First-principles data

When Y3Pd2PtAl3 (P-62m) (no spin) is calculated with DFT (r2SCAN), the incompressibility is 105 GPa.

We ran r2SCAN+D4 on SbCl₅ (C2/m) and found that its calculated density is 2.95 g cm⁻³ and its energy relative to competing phases is 5 meV per atom.